Computed values

Hf3ZrCN2 (R3m), (11-20) surface plane, 8.0 Å slab by DFT-r2SCAN => average distance from each atom to its closest neighbor 2.144 Å, z_max − z_min of the slab's atomic positions 6.573 Å, minimum atomic pair distance r_min 2.018 Å
Pd8Al2Sb (C2/m), (100) surface plane, 13.2 Å slab by DFT-r2SCAN => average distance from each atom to its closest neighbor 2.529 Å, z_max − z_min of the slab's atomic positions 11.71 Å, minimum atomic pair distance r_min 2.471 Å
TaAsO5 (P4/n), (100) surface plane, 13.3 Å slab by DFT-HSE06 => average distance from each atom to its closest neighbor 1.718 Å, z_max − z_min of the slab's atomic positions 13.14 Å, minimum atomic pair distance r_min 1.598 Å
BeZnS2 (Cm), (010) surface, 5.4 Å film by DFT-HSE06 => average distance from each atom to its closest neighbor 2.112 Å, z_max − z_min of the slab's atomic positions 3.952 Å, minimum atomic pair distance r_min 2.012 Å
PdAu4In (C2/m), (100) surface plane, 13.0 Å slab by DFT-r2SCAN => average distance from each atom to its closest neighbor 2.826 Å, z_max − z_min of the slab's atomic positions 11.46 Å, minimum atomic pair distance r_min 2.781 Å
CaMgAuIn (C2/m), (110) surface plane, 12.4 Å slab by DFT-r2SCAN => average distance from each atom to its closest neighbor 2.796 Å, z_max − z_min of the slab's atomic positions 11.13 Å, minimum atomic pair distance r_min 2.624 Å
CaGa4 (I4/mmm), (100) surface, 10.8 Å film by DFT-r2SCAN => average distance from each atom to its closest neighbor 2.689 Å, z_max − z_min of the slab's atomic positions 8.962 Å, minimum atomic pair distance r_min 2.446 Å
ReGaSi (P4/nmm), (110) surface plane, 11.2 Å slab by DFT-r2SCAN => average distance from each atom to its closest neighbor 2.530 Å, z_max − z_min of the slab's atomic positions 9.319 Å, minimum atomic pair distance r_min 2.445 Å
KZn4P3 (R-3m), (11-20) surface, 10.0 Å film by DFT-HSE06 => average distance from each atom to its closest neighbor 2.482 Å, z_max − z_min of the slab's atomic positions 9.012 Å, minimum atomic pair distance r_min 2.296 Å
SrCuCo2F8 (Cmmm), (010) surface plane, 10.8 Å slab by DFT-r2SCAN => average distance from each atom to its closest neighbor 2.033 Å, z_max − z_min of the slab's atomic positions 9.740 Å, minimum atomic pair distance r_min 1.955 Å
Ca3Pd (Pnma), (010) surface plane, 9.6 Å slab by DFT-r2SCAN => average distance from each atom to its closest neighbor 2.954 Å, z_max − z_min of the slab's atomic positions 8.204 Å, minimum atomic pair distance r_min 2.941 Å
BaNiF4 (Cmc21), (010) surface plane, 21.6 Å slab by DFT-r2SCAN => average distance from each atom to its closest neighbor 2.087 Å, z_max − z_min of the slab's atomic positions 20.03 Å, minimum atomic pair distance r_min 1.938 Å